Computed values

[r2SCAN+rVV10] free-standing ZrO₂ slab (parent phase: monoclinic P21/c, orientation: (111), cation layers: 5), O → 2 F substitution, 1 per 49 Å² on each side (remark: not checked against measurements): change from the bulk in the spacing between cation layers 1 and 2 (counted from the surface, mean of both faces) = 0.1 %, change from the bulk in the spacing between cation layers 2 and 3 (counted from the surface, mean of both faces) = 0.0 %